{"formula": "atomic N adsorbed on clean Ru(0001)", "case": "coverage of 0.99 × 10¹⁴ cm⁻²", "xc": "vdW-DF2", "shortest N_ads–Ru_surf bond distance [Å]": 1.96}